Simulation summary

DFT-r2SCAN gives CdIn2O6Si (R-3) a lowest optical phonon at the zone centre (negative if imaginary) of 101.3 cm⁻¹, a mean lattice thermal conductivity at 300 K of 6.554 W/(m K), a lattice thermal conductivity across the c axis at 300 K of 6.225 W/(m K), a lattice thermal conductivity along the c axis at 300 K of 7.213 W/(m K) and a mean lattice thermal conductivity at 300 K with a single isotope of each element of 6.582 W/(m K).